In-Zn-O in the amorphous phase (In:Zn at. ratio 2:1), O atom (bonded to 3 In at 2.06 to 2.11 Å), melt-quench model no. 1, without defects; LAK on r2SCAN geometries (remark: such values missed their lab check; a learned potential made the glass; the sign means little, as η is near 1); nuclear quadrupole coupling constant C_Q of ¹⁷O: -3.91 MHz
the reaction 3 MoCl4(g) + 1/2 Si2Cl6(g) + 15/2 H2(g) → Mo3Si(s) + 15 HCl(g); optB88-vdW//rev-vdW-DF2 (remark: this method missed its lab check, putting depositions too far uphill); ΔE_elec of reaction: 3.66 eV; free energy of reaction, ΔGr, at 200 °C and a partial pressure of 1 bar for each gas: 1.24 eV; free energy of reaction, ΔGr, at 300 °C and a partial pressure of 1 bar for each gas: 0.72 eV; free energy of reaction, ΔGr, at 400 °C and a partial pressure of 1 bar for each gas: 0.22 eV
cubic IrAl (No. 221), random distribution of interstitial oxygen, 2.8 defects per 100 lattice sites; DFT-PBEsol; typical O–O nearest-neighbor distance: 4.72 Å; typical dNN(O→Al): 1.81 Å; typical dNN(O→Ir): 2.04 Å; typical Al–Al nearest-neighbor distance: 2.94 Å; typical dNN(Al→Ir): 2.53 Å; typical Ir–Ir nearest-neighbor distance: 2.96 Å
interstitial H near the Si(111)/SiO2 interface, distance to interface 2 = 0.1 Å, in a-SiO2, CN(Si) = 2 at q = +1, CN(Si) = 1 at q = -1; DFT-r2SCAN (remark: one site in one model; a metastable level in HSE06; the same calculation in HSE06 missed its lab check); ε(+1/0) − E_VBM, Si: 0.65 eV; ε(0/-1) − E_VBM, Si: 0.62 eV
monoclinic HfO2, F_O center, oxygen site having 3 hafnium neighbours, mean distance 2.08 Å, excess of spin-up over spin-down worth 1 μB at charge 0 and 0 μB at charge -1; DD-r2SCAN (remark: a lower electronic state was found; the host also self-traps holes; such values missed their lab check); 0 K emission peak width (FWHM) for capture of a VBM hole by the -1 charge state: 0.49 eV
cubic Cu (No. 225), Cl–vacancy complex, Cl coordinated by 12 Cu, vacancy formation energy included, Cl from HCl releasing H2; DFT-r2SCAN (remark: not checked against measurements); dissolution energy neglecting zero-point vibrations: 2.63 eV; solution energy E_sol including zero-point energy: 2.60 eV
O dangling bond with two Al back bonds close to the interface of amorphous Al2O3 on monolayer WSe2, depth in a-Al2O3 = 1.3 Å, relative to interface 1; HSE06+D3(BJ) (remark: one site in one model); net spin magnetic moment in charge state -1: 0.00 μB; O–Al bond length, the shortest bond of the O atom, in charge state -1: 1.709 Å; IAO charge of the O atom, charge state -1: -0.96 e
amorphous InGaZnO4, O atom (bonded to 2 In, 1 Ga and 1 Zn at 1.91 to 2.60 Å), defect-free, quenched sample 7; r2SCAN with semicore states (remark: such values missed their lab check; a learned potential made the glass); nuclear quadrupole coupling constant C_Q of ¹⁷O: -1.94 MHz
diamond cubic Si (Fd-3m), interstitial Zn, charge +1, spin 1/2, about Td symmetry, nucleus: Si with 4 Si at 2.35 to 2.36 Å, 4.54 Å from the atom with the most spin, mean of 12 alike; DD-PBE0 on HSE06 geometries (remark: probably depends on the cell's size); local spin population from Voronoi analysis: 0.010 electrons
single gas-phase pair of neutral Cr and Hf atoms, lowest potential curve found, separated-atom asymptote set to zero; scalar-relativistic Hartree-Fock (remark: not checked against measurements; lacks spin-orbit coupling, which matters here); pair potential V(r) at r = 1.6 Å: 10.64 eV; pair potential V(r) at r = 1.8 Å: 5.586 eV; pair potential V(r) at r = 2 Å: 3.236 eV
S atom loss from gaseous MoSCl4 to form MoCl4; r2SCAN-D4//ωB97X-D3(BJ) (remark: not checked against measurements); dissociation energy at 0 K: 3.08 eV
Ga-Zn-O in the amorphous phase (Ga:Zn at. ratio 1:2), Ga atom (bonded to 4 O; 3.58 Å from the defect) at interstitial H (charge -1; as H on metal; nearest metals Zn at 1.6 Å, Zn at 1.6 Å, Zn at 2.6 Å, Zn at 2.8 Å and Zn at 3.5 Å); DFT-r2SCAN (remark: not checked against measurements; a learned potential made the glass; usually not the lowest form at this charge; includes a lasting rearrangement of the glass; without the cell's charged background, about 0.2 eV higher per unit of positive charge; with the core hole its sign may differ); initial-state ΔBE(Ga 1s) vs. the Ga mean in the defect-free film: 0.07 eV; Ga 1s BE shift (initial state only, same atom, defective minus pristine): 0.31 eV
otherwise hydrogen-terminated Si(001) 2x1 surface, reaction Ge2H6(g) → GeH3* + GeH3* (dissociative adsorption; GeH3 goes to the Ge atom and GeH3 to the Si atom) at neighbouring atoms of two dimers in one row (bare Si and bare Ge), in-plane supercell area 2.36 nm²; r2SCAN+rVV10 (remark: this method missed its lab check on barriers); Ea (relative to the adsorbed state): 0.57 eV; ΔETS with reactants at infinite separation as reference: 0.02 eV; reverse barrier: 2.60 eV
Cu adatom on Al/Cu-terminated θ-CuAl2(101), lowest-energy surface reconstruction found within the (1×1) cell; RPBE + transition-state theory with r2SCAN vibrations (remark: the same calculation in r2SCAN missed its lab check on pure metals' adatoms; its lowest form is Cu on Al's site plus Al adatom; a lower path may exist; this form of the face wouldn't be stable in equilibrium; the path runs obliquely to this direction); log10 of the defect diffusion coefficient in cm²/s at 300 °C perpendicular to [-1-11]: -9.2; decimal logarithm of the thickness-weighted surface mass diffusivity δD in cm³/s at 100 °C, across [-1-11], in the stoichiometric crystal: -23.7; decimal logarithm of the thickness-weighted surface mass diffusivity δD in cm³/s at 300 °C, across [-1-11], in the stoichiometric crystal: -18.8; decimal logarithm of the thickness-weighted surface mass diffusivity δD in cm³/s at 400 °C, across [-1-11], in the stoichiometric crystal: -17.5
reaction CHCHCHC(CH)CHC* + O* → CCHCHC(CH)CHC* + OH* on the Ru(0001) surface; RPBE//rev-vdW-DF2 (remark: not checked against measurements); surface reaction energy ΔE, each adsorbate in its own cell: 0.34 eV
surface reaction SiH4_ads → SiH3_ads + H_ads on Mo(110) with 7.1 × 10¹⁴ cm⁻² of preadsorbed F, slab cell with a surface area of 1.12 nm²; optB88-vdW//rev-vdW-DF2 (remark: the same calculation in rev-vdW-DF2 missed its lab check on clean surfaces' barriers; the layer rearranges into a higher form than its reference, and a lower one may exist; an adsorbed state may be short-lived; it may split as it lands); activation energy from the adsorbed reactant: 0.02 eV
amorphous In-Ga-Zn oxide (In:Ga:Zn = 1:1:2), 18 Ga atoms, defect-free, quenched sample 5; DFT-r2SCAN (remark: not checked against measurements; a learned potential made the glass); mean initial-state ΔEB(Ga 1s) for the 17 sites with Ga–O coordination number 4 (zero at the mean of all Ga sites): -0.02 eV
adsorbate-free Rh(111), surface Rh atom (bonded to 9 Rh, and to C and Ga of the adsorbate; 0.2 Å above the adsorbate-free surface's top heavy atom) beside reacted GaMe3 (split into CH3Ga (on Rh) and 2 × CH3 (on Rh)), surface coverage 1.01 nm⁻²; r2SCAN+rVV10 (remark: other products may be lower); smallest bonded Rh–Rh distance: 2.63 Å; largest bonded Rh–Rh distance: 2.80 Å; Rh–C(ads) bond length: 2.12 Å; Rh–Ga(ads) bond length: 2.57 Å
amorphous SiO2, one CH4 molecule, at one cell's bottleneck, in a ring of 7 Si and 7 O atoms, centred 2.02 Å from the nearest atom of the undisturbed glass, closest contact H to O 1.96 Å; r2SCAN+rVV10 (remark: not checked against measurements; a learned potential made the glass); percolation barrier for permeation through the glass, measured from the free gas: 1.43 eV; energy barrier for diffusion along the easiest path through the glass (highest point minus lowest-energy site): 1.72 eV; zero-point energy correction to the permeation barrier: 0.14 eV
amorphous InGaZn4O7 with an amorphous HfO2 overlayer, O atom (bonded to 2 Zn at 2.02 to 2.04 Å and 2 Hf at 2.11 to 2.20 Å; 0.6 Å into the amorphous InGaZn4O7 from the interface) in a stack; r2SCAN ΔSCF on HSE06 geometries (remark: atoms' shifts narrowly missed their lab check; one small model of the interface); O 1s core-level shift with respect to the mean binding energy in the a-InGaZn4O7 interior: -0.12 eV
solution equilibrium F^- + [SnF(H2O)5]^3+ <=> [SnF2(H2O)4]^2+ + H2O with water as the solvent; ωB97M-V/C-PCM//B3LYP-D4 with no outer waters (remark: the same calculation in ωB97M-V/SMD missed its lab check); log₁₀ K_bind (25 °C): 38.7
perovskite-phase CdSnO3, cell and ions fully relaxed at 0 GPa, Pnma; r2SCAN+rVV10 (remark: not checked against measurements); Sn effective coordination number: 6; maximum displacement d_max of Sn from its ideal site: 0.00 Å; maximum displacement d_max of O from its ideal site: 0.68 Å
unsupported 8-cation-layer Hf0.5Zr0.5O2 (110) slab cleaved from the tetragonal P42/nmc phase, indexing cell: 3.6 × 3.6 × 5.2 Å, cation order: alternating Hf/Zr planes, adsorbates: none; PBEsol on r2SCAN+rVV10 geometries (remark: not checked against measurements); energy of the parent bulk crystal relative to the bulk monoclinic (P21/c) phase: 106.6 meV per cation
V_O near the interface of m-HfO2 (001) over amorphous SiO2, d = 0.6 Å from interface 2 into a-SiO2, first shell 1 Hf / 1 Si; DFT-HSE06 (remark: one site in one model); net spin magnetic moment in charge state +2: 0.00 μB; smallest Si-Hf spacing across the vacancy for defect charge +2: 3.82 Å